Sc₆Au₄AlIn (space group I4/mmm)
functional: AM05
ΔEf: -0.7 eV per atom

AlB₃N₄ (space group Cm), [100] axis strained uniaxially by -0.8%
functional: hybrid DFT (HSE06)
computed band gap: 3.9 eV

CaPbF₆ (space group Fm3̄m), under 2 GPa
functional: evGW0@PBEsol
computed smallest direct gap: 7.987 eV

Cs₂PbCl₆ (space group P3̄m1)
functional: mBEEF
electron effective mass m*: 0.90 m_e